Calculations on Y$_2$Sc$_2$InN$_5$ in R3m with rev-vdW-DF2 yield a directionally averaged hole effective mass (harmonic mean) of 0.416 m_0.